Calculated properties

## ordered In0.125Ga0.625Al0.25As (Pm)
PBE results
m_e*: 0.04 m₀

## BAlAsSb (R3m), (11-20) slab, slab thickness = 7.8 Å
PBE+rVV10L results
remark: doubtful: it includes the strain energy of another functional's geometry
surface energy γ: 0.87 J/m2

## YLu3O6 (R3)
MACE-MPA-0+D3(BJ) (machine-learned potential) results
G_VRH: 76.06 GPa
Hill-averaged Young's modulus: 196.4 GPa
E_mix (ref. Y2O3 and Lu2O3, both R-3c): 0.134 meV per atom
ν_H: 0.291
polycrystalline P-wave velocity: 5.468 km s⁻¹
speed of sound (shear waves, polycrystal): 2.968 km s⁻¹

## Au3Be4Mg (R3), neutral Mg vacancy, calculated in a cell of 32 atoms
PBE results
electronic DOS in a window of about ±0.4 eV centered on the Fermi energy: 0.238 states/eV per atom

## FeTiI6 (R3), isolated sheet, 1-layer
rVV10 results
cleaving energy: 0.32 J/m2

## Cd2SeTe (P3m1), P substituting for Te, 1 in 9
PBEsol results
length of lattice vector a: 4.401 Å
unit cell dimension c: 7.284 Å
⟨d⟩ from the doped site to its 4 NNs: 2.486 Å
lattice volume change on a per-atom basis: -2.006 %

## ordered PbSe0.5Te0.5 (R-3m), (11-20) slab, slab thickness = 6.6 Å
PET-OMAD-S (machine-learned potential) results
surface energy γ: 0.55 J/m2

## AgIrTe4 (P2_1/c), (010) slab, slab thickness = 6.6 Å
PBEsol results
mean nearest-neighbor separation: 2.633 Å
slab thickness d between the centres of the outermost atoms: 5.122 Å
minimum atomic pair distance r_min: 2.570 Å

## AuAg2Pt3 (P4/mmm)
PBEsol results
volume: 15.8 Å3/atom

## InCuCoSb (Pmn2_1), Mg atom occupying an In lattice site, 1 of 8 replaced
PBE results
length of lattice vector a: 3.975 Å
lattice parameter b: 5.077 Å
unit cell dimension c: 7.160 Å
⟨d⟩ from the doped site to its 6 NNs: 2.692 Å
lattice volume change on a per-atom basis: -0.325 %

## ordered Mg0.5Cd0.5Se (P3m1), (11-20) slab, slab thickness = 4.3 Å
LDA results
electron affinity: 3.81 eV

## SnSSe (C2/m)
PET-OMat-S+D3(BJ) (machine-learned potential) results
volume: 24.3 Å3/atom

## Cs2LiCl3 (Cmcm), (110) surface, 4.2 Å film
PBE+D3 results
electron affinity: 1.34 eV

## Se (selenium) (P3_121), As on a lattice site, 1 of 27 replaced
PBE+D3(BJ) results
length of lattice vector a: 4.036 Å
unit cell dimension c: 5.109 Å
⟨d⟩ from the doped site to its 2 NNs: 2.474 Å
lattice volume change on a per-atom basis: -2.156 %

## CuBa (P6_3/mmc)
PBE results
volume: 36.4 Å3/atom

## Ga2InP3 (P6_3mc), (10-10) slab, slab thickness = 3.4 Å
r²SCAN results
theoretical minimum direct band gap: 2.275 eV

## ordered Hf0.5Zr0.5C (R-3m), (10-10) slab, slab thickness = 4.8 Å
PBE results
electronic DOS in a window of about ±0.2 eV centered on the Fermi energy: 0.899 states/eV per atom

## InGaS3 (R3c), Pb substituting for Ga, 1 in 8
PBEsol results
remark: doubtful
M_tot per cell: 0.236 μ_B
max. atomic spin moment m_s: 0.027 μ_B

## Ca2As (I4/mmm), (100) surface, 9.2 Å film
SevenNet-l3i5+D3(BJ) (machine-learned potential) results
surface energy γ: 0.53 J/m2

## NiO (nickel oxide) (R-3m), neutral H interstitial, calculated in a cell of 28 atoms
PBE results
maximum atomic displacement in the host lattice: 0.267 Å

## AlIn2PAs2 (Cm)
PBE results
heat of formation: -0.33 eV per atom

## ScSbSe2Te (R3m), isolated sheet, thickness of 3 layers
PBE+D3(BJ) results
cleaving energy: 0.60 J/m2

## ordered TiGe0.5Si1.5 (P2/c)
PBEsol results
theoretical energy band gap: 0.00 eV

## ordered Hf0.5Zr0.5 (P-6m2), (11-20) slab, slab thickness = 9.5 Å
PW91 results
E_vac − E_F: 3.15 eV